First-principles data

Compound; Symmetry; Case; Method; Remark; Result
tantalum disilicide (TaSi₂); I4/mmm; (101) face, 9.1 Å film; r²SCAN; doubtful: it includes the strain energy of another functional's geometry; surface energy 2.14 J m⁻²
MnRuP₂(010) surface; Pmc2₁; 6.1 Å film; r2SCAN+rVV10; doubtful; work function 4.30 eV
ScHfSi(101̄0) surface; P6₃/mmc; 16.1 Å film; GGA-PBEsol; -; work function 3.44 eV
Se₂S; C2; -; PBE+D3(BJ); -; atomic volume 23.5 A^3/atom